Calculated properties

Al4AsSb3 (Pmm2); ωB97X; computed band-gap energy: 5.7 eV
purple gold (AuAl2), +2.4% (001) biaxial strain; HSE06; computed band-gap energy: 0.0 eV [experiment: unstrained AuAl2 (Fm-3m): band gap = 0 eV (a metal, no gap)]